| Crystal | Symmetry | System | Method | Remark | Result |
|---|---|---|---|---|---|
| BiTa7O19 | P-6c2 | - | r²SCAN with independent particles and HSE06's gap, at 589 nm | - | optical birefringence at λ = 589 nm (provided ħω is below the direct bandgap) 0.058; refractive index at 589 nm (for photon energies below the direct gap) 2.30 |
| Gd3As2Te | P-3m1 | - | Boltzmann equation in r²SCAN | without scattering by electrons or spins; metallic, and in good metals electrons carry most of the heat; the lattice part leaves out scattering by electrons, so may be too high | κL anisotropy (max/min) at 300 K from the r²SCAN phonon BTE 1.08; r2SCAN BTE phonon thermal conductivity κph in the direction of poorest heat conduction at 300 K 11.05 W/(m·K); lattice thermal conductivity (κxx + κyy + κzz)/3 at 300 K in r2SCAN 11.6 W/(m·K) |
| ordered Hf0.75Zr2.25O | R32 | - | DFT (r2SCAN) | - | ⟨ε2^inter⟩ (λ = 800–2500 nm) 33.5; average 700–1350 nm optical absorption per particle volume for a small spherical nanoparticle in water 4.7 μm² per μm³; average 400–700 nm optical absorption per particle volume for a small spherical nanoparticle in water 13.3 μm² per μm³ |
| NiAs2O4 | P42/mbc | - | DFT (r2SCAN) | - | highest magnetic moment on any atom 1.64 Bohr magnetons; saturation magnetisation μ_0M_s 0.00 T; FM stabilisation energy against the most favourable competing order -12 meV per magnetic atom |
| Ag4HgGe2S7 | Cc | - | HSE06 with spin-orbit coupling where it matters, at 300 K | - | n-type DOS effective mass md* at the HSE06 level 0.20 m_0 |
| SrCuBi | P63/mmc | - | DFT-PBEsol | - | E_form -0.54 eV per atom |
| Ba2GeP2 | P21/c | - | hybrid DFT (HSE06) | - | computed lowest direct bandgap 1.19 eV |
| Cu2MgSiSe2S2 | Pmn21 | - | DFT (r2SCAN) | - | shear modulus 28 GPa; Young's modulus E 74 GPa |
| C36 MgNi2 | P63/mmc | (10-10) slab | r²SCAN+rVV10 | - | surface formation energy 2.05 J/m2 |
| Ag2CdSnSeS3 | Cm | (010) slab | r²SCAN+rVV10 | perhaps lowered by a distortion | surface formation energy 0.57 J/m2 |
| Gd2MoO6 | C2/c | - | r²SCAN+U, with HSE06's ε∞ | - | ω_max(Γ) with LO–TO splitting 880 cm⁻¹; highest principal index of refraction 2.09 |
| CaHf3N4 | P63/mmc | - | r²SCAN, from the Fermi surface | - | mean intraband plasma frequency 4.64 eV |